TlCrSn2S6 [P-31m] by r²SCAN+rVV10 => electron DOS mass 1.75 mₑ, lightest principal electron mass 0.60 mₑ, electron effective mass in the heaviest direction 6.78 mₑ, energy separation to the next conduction band at the CBM 0.35 eV, hole density-of-states effective mass 1.25 mₑ, minimum eigenvalue of the hole effective-mass tensor 0.48 mₑ
tetragonal LiPbSeBr [P4/nmm] by r2SCAN => electron DOS mass 0.96 mₑ, lightest principal electron mass 0.17 mₑ, electron effective mass in the heaviest direction 2.05 mₑ, energy separation to the next conduction band at the CBM 0.03 eV, hole density-of-states effective mass 1.26 mₑ, minimum eigenvalue of the hole effective-mass tensor 0.15 mₑ
cubic Ba2GaTaO6 [Fm-3m] by r2SCAN => electron DOS mass 6.27 mₑ, lightest principal electron mass 1.59 mₑ, electron effective mass in the heaviest direction 1.59 mₑ, energy separation to the next conduction band at the CBM 0.00 eV, hole density-of-states effective mass 6.87 mₑ, minimum eigenvalue of the hole effective-mass tensor 2.03 mₑ
trigonal In2Ga4O9 [P-3c1] by r2SCAN => electron DOS mass 0.23 mₑ, lightest principal electron mass 0.23 mₑ, electron effective mass in the heaviest direction 0.23 mₑ, energy separation to the next conduction band at the CBM 1.90 eV, hole density-of-states effective mass 13.05 mₑ, minimum eigenvalue of the hole effective-mass tensor 3.37 mₑ
NiAs-type MgTe by r²SCAN+rVV10 => electron DOS mass 0.48 mₑ, lightest principal electron mass 0.24 mₑ, electron effective mass in the heaviest direction 0.34 mₑ, energy separation to the next conduction band at the CBM 5.00 eV, hole density-of-states effective mass 0.95 mₑ, minimum eigenvalue of the hole effective-mass tensor 0.23 mₑ
TlOBr [C2/m] by r²SCAN+rVV10 => electron DOS mass 0.184 mₑ, lightest principal electron mass 0.169 mₑ, electron effective mass in the heaviest direction 0.227 mₑ, energy separation to the next conduction band at the CBM 1.82 eV, hole density-of-states effective mass 12.545 mₑ, minimum eigenvalue of the hole effective-mass tensor 2.01 mₑ
anti-K2NiF4-type Ba4Sb2O by r2SCAN => electron DOS mass 0.30 mₑ, lightest principal electron mass 0.20 mₑ, electron effective mass in the heaviest direction 0.85 mₑ, energy separation to the next conduction band at the CBM 0.54 eV, hole density-of-states effective mass 1.08 mₑ, minimum eigenvalue of the hole effective-mass tensor 0.27 mₑ
rhombohedral Li2BiCuI6 [R3] by r²SCAN+D4 => electron DOS mass 5.12 mₑ, minimum interband spacing to the next-higher band over near-edge electron states 0.13 eV, lightest principal electron mass 1.25 mₑ, electron effective mass in the heaviest direction 1.92 mₑ, energy separation to the next conduction band at the CBM 0.38 eV, hole density-of-states effective mass 5.87 mₑ
PbCN2 [Pnma] by r²SCAN+rVV10 => electron DOS mass 0.89 mₑ, lightest principal electron mass 0.45 mₑ, electron effective mass in the heaviest direction 0.65 mₑ, energy separation to the next conduction band at the CBM 0.00 eV, hole density-of-states effective mass 4.49 mₑ, minimum eigenvalue of the hole effective-mass tensor 0.44 mₑ
In2S3 [P-3m1] by r2SCAN => electron DOS mass 0.20 mₑ, lightest principal electron mass 0.21 mₑ, electron effective mass in the heaviest direction 0.23 mₑ, energy separation to the next conduction band at the CBM 0.91 eV, r2SCAN DOS effective mass of holes 9.83 mₑ, minimum eigenvalue of the hole effective-mass tensor 2.41 mₑ
tetragonal BaMnAsF [P4/nmm] by r2SCAN => electron DOS mass 5.53 mₑ, lightest principal electron mass 1.98 mₑ, electron effective mass in the heaviest direction 13.31 mₑ, energy separation to the next conduction band at the CBM 0.00 eV, hole density-of-states effective mass 3.40 mₑ, minimum eigenvalue of the hole effective-mass tensor 0.48 mₑ
Pb4OSe3 [P4/nmm] by r²SCAN+rVV10 => electron DOS mass 0.97 mₑ, lightest principal electron mass 0.19 mₑ, electron effective mass in the heaviest direction 9.44 mₑ, energy separation to the next conduction band at the CBM 0.01 eV, hole density-of-states effective mass 0.80 mₑ, minimum eigenvalue of the hole effective-mass tensor 0.13 mₑ
2H-LiNbS2 [P63/mmc] by r²SCAN+D4 => electron DOS mass 2.01 mₑ, minimum interband spacing to the next-higher band over near-edge electron states 0.45 eV, lightest principal electron mass 0.49 mₑ, electron effective mass in the heaviest direction 0.71 mₑ, energy separation to the next conduction band at the CBM 0.73 eV, hole density-of-states effective mass 0.57 mₑ
orthorhombic KCu2VSe4 [Ama2] by r2SCAN => electron DOS mass 5.329 mₑ, lightest principal electron mass 2.20 mₑ, electron effective mass in the heaviest direction 9.38 mₑ, energy separation to the next conduction band at the CBM 0.07 eV, hole density-of-states effective mass 1.739 mₑ, minimum eigenvalue of the hole effective-mass tensor 0.871 mₑ
SrMg2N2 [P-3m1] by r²SCAN+rVV10 => electron DOS mass 1.04 mₑ, lightest principal electron mass 0.40 mₑ, electron effective mass in the heaviest direction 0.83 mₑ, energy separation to the next conduction band at the CBM 2.21 eV, hole density-of-states effective mass 3.32 mₑ, minimum eigenvalue of the hole effective-mass tensor 1.27 mₑ
monoclinic Ca3Al2As4 [C2/c] by r²SCAN+rVV10 => electron DOS mass 1.49 mₑ, lightest principal electron mass 0.55 mₑ, electron effective mass in the heaviest direction 1.49 mₑ, energy separation to the next conduction band at the CBM 0.12 eV, hole density-of-states effective mass 0.40 mₑ, minimum eigenvalue of the hole effective-mass tensor 0.17 mₑ